Simulation summary

Sc₄PtCu₃ (P4/mmm) was studied in r²SCAN, where its n(Sc 3d) per atom summed over filled states equals 1.9, its occupied Sc 3d band center relative to the Fermi level equals -2.16 eV, its n(Pt 5d) per atom summed over filled states equals 9.0, its occupied Pt 5d band center relative to the Fermi level equals -3.98 eV, its n(Cu 3d) per atom summed over filled states equals 9.7 and its occupied Cu 3d band center relative to the Fermi level equals -3.29 eV. Ba₂Zn₁₅Ga₂ (R3̄m) was studied in r²SCAN, where its n(Ga 4p) per atom summed over filled states equals 3.3 and its occupied Ga 4p band center relative to the Fermi level equals -3.60 eV. Cu₃ScTe₄ (P4̄3m) was studied in r²SCAN+rVV10, where its n(Te 5p) per atom summed over filled states equals 4.5 and its occupied Te 5p band center relative to the Fermi level equals -2.47 eV. C₉H₂₁P (P1̄) was studied in r²SCAN+rVV10, where its n(C 2p) per atom summed over filled states equals 3.3, its VBM-referenced center of mass of the occupied C 2p partial DOS equals -5.03 eV, its n(H 1s) per atom summed over filled states equals 0.7, its VBM-referenced center of mass of the occupied H 1s partial DOS equals -5.07 eV, its n(P 3p) per atom summed over filled states equals 3.0 and its VBM-referenced center of mass of the occupied P 3p partial DOS equals -2.69 eV.